First-principles data

crystal & space group & method & remark & highest zone-center phonon frequency [cm⁻¹] \\
\hline
cubic RhSi$_2$ & #225 & DFT-HSE06 & without LO-TO splitting & 291 \\